First-principles data

At the DFT-r2SCAN level, the (11-20) surface of AgBeGaO3 in R3m shows a surface energy of 0.96 J m⁻².

At the DFT-r2SCAN level, the (100) surface of Ba8Sn3Sb4O24 in Cmmm (remark: may be polar) shows a surface energy of 1.22 J m⁻².

At the r2SCAN+rVV10 level, the (11-1) surface of MgScInS4 in P2/c shows a surface energy of 0.71 J m⁻².

At the r2SCAN+rVV10 level, the (20-1) surface of GdIn7TeSe19 in P21 shows a surface energy of 0.13 J m⁻².

At the r2SCAN+rVV10 level, the (001) surface of ZnNb5S12 in P2/c shows a surface energy of 0.16 J m⁻².

According to DFT-r2SCAN, the (30-1) surface of YPd4Cu6Au2 in Cm has a surface energy of 1.50 J m⁻².

At the r2SCAN+rVV10 level, the (0001) surface of B5Se2S3 in R-3m shows a surface energy of 0.15 J m⁻².

According to r2SCAN+rVV10, the (100) surface of MoTeSe in C2/m has a surface energy of 0.18 J m⁻².

According to DFT-r2SCAN, the (10-1) surface of Hf4SbN4Te in P2/m has a surface energy of 0.92 J m⁻².

At the DFT-r2SCAN level, the (311) surface of normal spinel Mg2SnO4 shows a surface energy of 1.79 J m⁻².

At the DFT-r2SCAN level, the (010) surface of Sr5La3Ru4Ta4O24 in P1 shows a surface energy of 1.39 J m⁻².

At the r2SCAN+rVV10 level, the (100) surface of tetragonal Sr2MgWO6 shows a surface energy of 1.44 J m⁻².

According to r2SCAN+rVV10, the (0001) surface of La4Ir9B2 in P-3m1 has a surface energy of 2.13 J m⁻².

At the DFT-r2SCAN level, the (010) surface of TlMg5RhSn11O30 in Cm shows a surface energy of 0.93 J m⁻².

According to DFT-r2SCAN, the (010) surface of CaTa2O4 in Pmm2 (remark: may be polar) has a surface energy of 1.86 J m⁻².

At the DFT-PBEsol level, the (311) surface of W3CoGa2C in Fd-3m (without spin polarization) shows a surface energy of 2.60 J m⁻².

According to DFT-PBEsol, the (170) surface of Nd2NiSn in Cmcm (without spin polarization) has a surface energy of 0.96 J m⁻².

At the DFT-r2SCAN level, the (100) surface of Y2MgSe4 in Fd-3m (remark: may be polar) shows a surface energy of 0.72 J m⁻².

According to DFT-r2SCAN, the (112) surface of Sc5Zr2Ta3Os10 in C2/m has a surface energy of 2.95 J m⁻².

According to DFT-r2SCAN, the (010) surface of Ca9Ge2S8 in Cm has a surface energy of 0.51 J m⁻².

According to r2SCAN+rVV10, the (100) surface of HfNiGe in F-43m (without spin polarization) has a surface energy of 2.53 J m⁻².

At the DFT-r2SCAN level, the (102) surface of ordered GaSb0.5P0.5 in I-42d shows a surface energy of 0.69 J m⁻².

According to DFT-r2SCAN, the (0001) surface of SnSi2N4 in R-3 has a surface energy of 2.22 J m⁻².

According to DFT-r2SCAN, the (100) surface of PbSiC2 in Pna21 has a surface energy of 0.87 J m⁻².